Computed values

- AlB3P4 in P-43m: MACE-MPA-0 (machine-learned potential) bulk elastic modulus 111 GPa